First-principles data

a-InGaZnO4 cooled at a rate of 3 × 10¹² K/s, O atom (bonded to 3 In and 1 Zn; 3.77 Å from the defect) at an O vacancy holding one H (charge +1; as H on metal; the missing O was bonded to 2 Ga and 1 Zn; nearest metals Ga at 1.8 Å, Ga at 2.0 Å, Zn at 2.7 Å, Zn at 2.9 Å and Zn at 3.2 Å)
functional: HSE06 on r²SCAN geometries
remark: such values missed their lab check; a learned potential made the glass; the sign means little, as η is near 1
quadrupole coupling C_Q of ¹⁷O: 2.47 MHz

amorphous multicomponent oxide with In, Ga and Zn cations in a mole ratio of 2:2:1, O atom (of a hydroxyl; neighbours Ga at 1.89 Å (which has 4 O), Zn at 2.15 Å (5 O); H at 0.967 Å; 0.97 Å from the defect) at interstitial H (charge +1; as a hydroxyl; nearest metals Ga at 2.3 Å, Zn at 2.6 Å, Ga at 2.9 Å, In at 3.1 Å and Ga at 3.2 Å)
functional: r²SCAN
remark: such values missed their lab check; a learned potential made the glass; includes a lasting rearrangement of the glass
quadrupole coupling C_Q of ¹⁷O: 7.32 MHz
field-gradient asymmetry η: 0.80

amorphous multicomponent oxide with In, Ga and Zn cations in a mole ratio of 1:3:6, O atom (bonded to 1 Ga and 3 Zn at 1.92 to 2.09 Å), no defects, quench #2
functional: r²SCAN with semicore states
remark: such values missed their lab check; a learned potential made the glass
quadrupole coupling C_Q of ¹⁷O: -1.73 MHz

amorphous multicomponent oxide with In, Ga and Zn cations in a mole ratio of 5:1:3, O atom (bonded to 2 In, 1 Ga and 1 Zn; 3.99 Å from the defect) at an O vacancy holding one H (charge +1; as H on metal; the missing O was bonded to 3 In and 1 Zn; nearest metals Zn at 1.8 Å, In at 2.2 Å, In at 2.3 Å, In at 2.5 Å and In at 3.6 Å)
functional: r²SCAN
remark: such values missed their lab check; a learned potential made the glass
quadrupole coupling C_Q of ¹⁷O: 1.84 MHz
field-gradient asymmetry η: 0.82

amorphous multicomponent oxide with In, Ga and Zn cations in a mole ratio of 1:2:1, O atom (bonded to 1 In, 1 Ga and 1 Zn; 3.70 Å from the defect) at an O vacancy (charge 0; the missing O was bonded to 3 In; nearest metals In at 1.8 Å, In at 2.0 Å, In at 2.6 Å, Ga at 3.4 Å and Ga at 4.0 Å)
functional: LAK on r²SCAN geometries
remark: such values missed their lab check; a learned potential made the glass; includes a lasting rearrangement of the glass
quadrupole coupling C_Q of ¹⁷O: 4.62 MHz

amorphous In-Ga-Zn oxide (In:Ga:Zn = 2:1:1), O atom (bonded to 1 In, 1 Ga and 1 Zn at 1.86 to 2.10 Å), defect-free, quenched sample 3
functional: r²SCAN
remark: such values missed their lab check; a learned potential made the glass
quadrupole coupling C_Q of ¹⁷O: 5.13 MHz
field-gradient asymmetry η: 0.36

amorphous multicomponent oxide with In, Ga and Zn cations in a mole ratio of 1:1:2, O atom (bonded to 2 In and 2 Zn; 2.59 Å from the defect) at an O vacancy holding two H (charge 0; as two H on metals; the missing O was bonded to 3 In and 1 Zn; nearest metals In at 2.1 Å, Zn at 2.3 Å, In at 2.5 Å, In at 2.6 Å and Zn at 3.4 Å)
functional: r²SCAN
remark: such values missed their lab check; a learned potential made the glass; includes a lasting rearrangement of the glass
quadrupole coupling C_Q of ¹⁷O: 1.55 MHz
field-gradient asymmetry η: 0.48

amorphous multicomponent oxide with In, Ga and Zn cations in a mole ratio of 4:1:1, O atom (bonded to 1 In, 1 Ga and 1 Zn; to 2 In, 1 Ga and 1 Zn without the defect; 2.31 Å from the defect) at an O vacancy (charge +2; the missing O was bonded to 2 In and 2 Ga; nearest metals Ga at 2.2 Å, In at 2.3 Å, In at 2.5 Å, Ga at 2.8 Å and Zn at 3.3 Å)
functional: LAK on r²SCAN geometries
remark: such values missed their lab check; a learned potential made the glass; includes a lasting rearrangement of the glass
quadrupole coupling C_Q of ¹⁷O: 2.73 MHz

amorphous Ga-Zn oxide (Ga:Zn = 1:1), O atom (bonded to 1 Ga and 2 Zn; 3.54 Å from the defect) at an O vacancy (charge +2; the missing O was bonded to 1 Ga and 3 Zn; nearest metals Ga at 2.1 Å, Zn at 2.2 Å, Zn at 2.2 Å, Zn at 2.2 Å and Ga at 3.0 Å)
functional: HSE06 on r²SCAN geometries
remark: such values missed their lab check; a learned potential made the glass; includes a lasting rearrangement of the glass
quadrupole coupling C_Q of ¹⁷O: 5.48 MHz

amorphous multicomponent oxide with In, Ga and Zn cations in a mole ratio of 3:1:1, O atom (bonded to 3 In at 2.04 to 2.08 Å), no defects, quench #1
functional: HSE06 on r²SCAN geometries
remark: such values missed their lab check; a learned potential made the glass
quadrupole coupling C_Q of ¹⁷O: 4.31 MHz

amorphous In-Ga-O with In:Ga = 3:1, O atom (bonded to 2 In and 1 Ga; 3.38 Å from the defect) at an O vacancy holding one H (charge +1; as H on metal; the missing O was bonded to 2 In and 1 Ga; nearest metals Ga at 1.8 Å, In at 2.6 Å, In at 2.6 Å, Ga at 2.9 Å and In at 3.6 Å)
functional: HSE06 on r²SCAN geometries
remark: such values missed their lab check; a learned potential made the glass
quadrupole coupling C_Q of ¹⁷O: 5.48 MHz

amorphous In-Ga-Zn oxide (In:Ga:Zn = 2:3:1), O atom (bonded to 2 In and 1 Ga; 2.90 Å from the defect) at an O vacancy (charge +2; the missing O was bonded to 1 In, 1 Ga and 1 Zn; nearest metals In at 2.8 Å, Zn at 2.9 Å, Ga at 3.1 Å, In at 3.3 Å and Ga at 3.5 Å)
functional: LAK on r²SCAN geometries
remark: such values missed their lab check; a learned potential made the glass; includes a lasting rearrangement of the glass
quadrupole coupling C_Q of ¹⁷O: 4.64 MHz

amorphous multicomponent oxide with In, Ga and Zn cations in a mole ratio of 1:3:2, O atom (bonded to 2 Ga and 1 Zn; to 3 Ga without the defect; 1.59 Å from the defect) at an O vacancy holding one H (charge +1; as H on metal; the missing O was bonded to 2 Ga and 1 Zn; nearest metals Ga at 1.7 Å, Zn at 1.9 Å, Ga at 2.1 Å, Ga at 2.9 Å and In at 3.5 Å)
functional: HSE06 on r²SCAN geometries
remark: such values missed their lab check; a learned potential made the glass
quadrupole coupling C_Q of ¹⁷O: 5.24 MHz

amorphous Ga-Zn-O with Ga:Zn = 5:1, O atom (bonded to 2 Ga and 1 Zn at 1.79 to 1.93 Å), no defects, quench #1
functional: HSE06 on r²SCAN geometries
remark: such values missed their lab check; a learned potential made the glass
quadrupole coupling C_Q of ¹⁷O: 4.72 MHz

amorphous In-Ga-O with In:Ga = 1:1, O atom (bonded to 2 In and 1 Ga; 2.86 Å from the defect) at an O vacancy holding one H (charge +1; as H on metal; the missing O was bonded to 1 In and 2 Ga; nearest metals Ga at 1.7 Å, In at 2.2 Å, Ga at 2.8 Å, In at 3.4 Å and Ga at 3.6 Å)
functional: HSE06 on r²SCAN geometries
remark: such values missed their lab check; a learned potential made the glass; includes a lasting rearrangement of the glass
quadrupole coupling C_Q of ¹⁷O: 5.62 MHz

amorphous Ga2O3, O atom (bonded to 4 Ga; 2.63 Å from the defect) at interstitial H (charge -1; as H on metal; nearest metals Ga at 1.6 Å, Ga at 2.4 Å, Ga at 2.6 Å, Ga at 2.9 Å and Ga at 2.9 Å)
functional: LAK on r²SCAN geometries
remark: such values missed their lab check; a learned potential made the glass; the structure isn't a minimum in HSE06; usually not the lowest form at this charge; the sign means little, as η is near 1
quadrupole coupling C_Q of ¹⁷O: -2.81 MHz